* Y2PtAl (Amm2): DFT (PBEsol) (remark: without LO-TO splitting) top optical phonon 289 cm-1
* Si2SnGe (Cc): PET-OMAD-S (machine-learned potential) highest zone-centre vibration of the computed cell 473.7 cm⁻¹, energy of mixing from SiGe and SiSn in the C2/c structure 10.02 meV/atom
* Cs2RbK3At6 (Cm): PET-MAD-S 1.6 (machine-learned potential) transverse speed of sound in a polycrystal 0.804 km/s, elastic Debye temperature 70.48 K
* Zn₃Cd₄S₆Se (R3m), biaxial ε∥ = +1%, (0001) plane: r2SCAN meta-GGA (remark: without LO-TO splitting) top optical phonon 331 cm-1
* Hf₆CNO (P312): HISS calculated band gap 0.0 eV
* Ge3C (P-4m2): PET-OMat-S (machine-learned potential) energy of mixing from Ge and C in the Fd-3m structure 508.5 meV/atom
* VRuPtAu (Pmmm): PBEsol+DMFT calculated band gap 0.0 eV
* Ga₃Os (P4₂/mnm): optB88-vdW calculated band gap 0.7 eV
* SrY3Zn2 (P4/mmm), on the lattice of SrCa3Zn2: HSE06 hybrid DFT calculated band gap 0.0 eV
* PbBe₂S₃ (P3̄m1): r2SCAN meta-GGA energy of formation -0.5 eV/atom
* CaLaN4 (C2): DFT (PBEsol) bulk modulus 85 GPa
* Cu2AgAl3S6 (C2): r2SCAN+D3(BJ)-ATM (remark: doubtful: it includes the strain energy of another functional's geometry) energy of mixing from CuAlS2 and AgAlS2 in the P-4m2 structure 13.30 meV/atom